First-principles data

Task: estimate the r²SCAN result for Pt2InS3 [P-3m1].
Answer: mean atoms-in-molecules (AIM) basin volume for Pt 18.5 Å^3, mean atoms-in-molecules (AIM) basin volume for In 19.9 Å^3 and mean atoms-in-molecules (AIM) basin volume for S 20.0 Å^3

Q: What does r²SCAN give for Ba3Zn2 [P4/mbm, #127]?
A: The mean Bader charge on barium atoms is 0.86 e and the mean Bader charge on zinc atoms is -1.21 e.